Simulation summary

ScMg2Si2 (space group P4/mbm) by r²SCAN -> cell volume per atom 18.9 Å3/atom
ZnBeTe2 (space group R3m) by HSE06+D3 -> computed VBM–CBM gap 2.45 eV
W₅O₁₂F₆ (space group P1), (11̄0) surface by r²SCAN+rVV10 -> γ_surf 1.06 J/m²
Pd₂Y₃Li (space group Fd3̄m) by r²SCAN -> formation energy from the elements -0.52 eV atom⁻¹